First-principles data

1. cubic BN, As on the B site, electrically neutral: PBEsol (partly with r2SCAN force constants) + T-matrix (remark: not checked against measurements; from a small supercell, whose images affect the defect strongly) frequency of resonant phonon scattering 6.9 THz
2. zincblende BP, Mo on the B site, q = +1, spin state 2S = 2: HSE06 (partly with r2SCAN force constants) + T-matrix (remark: not checked against measurements; leaves out scattering by the defect's spin or reorientation; from a small supercell, whose images affect the defect strongly) frequency of resonant phonon scattering 3.0 THz
3. 4H-SiC, Na on the C site, 4H, C(h) site, q = +3, Na off-site in an interstitial-vacancy-like geometry: r2SCAN + T-matrix (remark: not checked against measurements; the defect's scattering is probably a little low; a weak resonance can come from the cell's size) frequency of resonant phonon scattering 3.4 THz
4. β-Si3N4, Ta on the Si site, in the q = +1 charge state: r2SCAN + T-matrix (remark: not checked against measurements; the defect's scattering is probably a little low; a weak resonance can come from the cell's size; this method makes the pure crystal's conductivity far too high) frequency of resonant phonon scattering 2.8 THz
5. InAs, indium vacancies, in the q = -3 charge state: HSE06 (partly with r2SCAN force constants) + T-matrix (remark: not checked against measurements; the defect's scattering is probably a little low; a weak resonance can come from the cell's size; from a small supercell, whose images affect the defect strongly; a lower structure may have been missed; this charge state may not be the stable one) frequency of resonant phonon scattering 2.5 THz
6. alpha-Al2O3, Y on the Al site, electrically neutral: HSE06 (partly with r2SCAN force constants) + T-matrix (remark: not checked against measurements) frequency of resonant phonon scattering 3.8 THz
7. wurtzite AlN (P63mc), Mo on Al's site, charge +3: r2SCAN + T-matrix (remark: not checked against measurements; the defect's scattering is probably a little low; a weak resonance can come from the cell's size) frequency of resonant phonon scattering 4.5 THz
8. C (Fd-3m), Pt on C's site, charge +1, 1 unpaired electron: HSE06 (partly with r2SCAN force constants) + T-matrix (remark: not checked against measurements; leaves out scattering by the defect's spin or reorientation; rough, as its electronic state depends on the k-points; the force constants are rough) frequency of resonant phonon scattering 3.7 THz
9. AlAs, Hf on the Al site, in the q = +1 charge state: PBEsol (partly with r2SCAN force constants) + T-matrix (remark: not checked against measurements; the defect's scattering is probably a little low; a weak resonance can come from the cell's size) frequency of resonant phonon scattering 1.6 THz
10. GaAs, H interstitial, in the q = -1 charge state: PBEsol (partly with r2SCAN force constants) + T-matrix (remark: not checked against measurements; the defect's scattering is probably a little low; a weak resonance can come from the cell's size; from a small supercell, whose images affect the defect strongly) frequency of resonant phonon scattering 1.4 THz
11. β-Ga2O3 (C2/m), interstitial H, charge +1: PBEsol (partly with r2SCAN force constants) + T-matrix (remark: not checked against measurements; the defect's scattering is probably a little low; a weak resonance can come from the cell's size; rough, as an atom is too loosely held to be harmonic) frequency of resonant phonon scattering 2.1 THz
12. Si, substitutional Mo atom, charge state 0, 2 unpaired spins: HSE06 (partly with r2SCAN force constants) + T-matrix (remark: not checked against measurements; leaves out scattering by the defect's spin or reorientation; from a small supercell, whose images affect the defect strongly) frequency of resonant phonon scattering 2.4 THz
13. ZnInGaO4 (R3m), vacancy on O's site, ordered model, (1 Ga + 3 Zn)-coordinated O site, neutral: PBEsol (partly with r2SCAN force constants) + T-matrix (remark: not checked against measurements; the real, disordered material conducts heat much less well; a lower structure may have been missed; this charge state may not be the stable one) frequency of resonant phonon scattering 1.9 THz
14. zincblende GeSi, Mn on the Ge site, ordered supercell, q = 0, 3 unpaired spins: PBEsol (partly with r2SCAN force constants) + T-matrix (remark: not checked against measurements; leaves out scattering by the defect's spin or reorientation; rough, as its electronic state depends on the k-points; the real, disordered material conducts heat much less well) frequency of resonant phonon scattering 1.3 THz
15. MgO (Fm-3m), interstitial N, charge -1: PBEsol (partly with r2SCAN force constants) + T-matrix (remark: not checked against measurements; the defect's scattering is probably a little low; a weak resonance can come from the cell's size; rough, as an atom is too loosely held to be harmonic) frequency of resonant phonon scattering 1.7 THz
16. wurtzite BeO, Sb on the Be site, in the q = +1 charge state: PBEsol (partly with r2SCAN force constants) + T-matrix (remark: not checked against measurements; the defect's scattering is probably a little low; a weak resonance can come from the cell's size) frequency of resonant phonon scattering 1.9 THz
17. zinc-blende AlP (F-43m), In on Al's site, neutral: HSE06 (partly with r2SCAN force constants) + T-matrix (remark: not checked against measurements) frequency of resonant phonon scattering 2.4 THz
18. zinc-blende InP (F-43m), Ru on In's site, charge +1: HSE06 (partly with r2SCAN force constants) + T-matrix (remark: not checked against measurements; the defect's scattering is probably a little low; a weak resonance can come from the cell's size; from a small supercell, whose images affect the defect strongly) frequency of resonant phonon scattering 3.0 THz
19. wurtzite ZnO (P63mc), Bi on Zn's site, charge +1: r2SCAN + T-matrix (remark: not checked against measurements; the defect's scattering is probably a little low; a weak resonance can come from the cell's size) frequency of resonant phonon scattering 1.4 THz
20. GaP, Ta on the Ga site, charge state 0, 2 unpaired spins: HSE06 (partly with r2SCAN force constants) + T-matrix (remark: not checked against measurements; leaves out scattering by the defect's spin or reorientation; from a small supercell, whose images affect the defect strongly) frequency of resonant phonon scattering 2.2 THz
21. Ge, Li interstitial, in the q = +1 charge state: r2SCAN + T-matrix (remark: not checked against measurements) frequency of resonant phonon scattering 3.7 THz
22. GaN, Ru on the Ga site, in the q = +1 charge state: HSE06 (partly with r2SCAN force constants) + T-matrix (remark: not checked against measurements; the defect's scattering is probably a little low; a weak resonance can come from the cell's size; from a small supercell, whose images affect the defect strongly) frequency of resonant phonon scattering 3.4 THz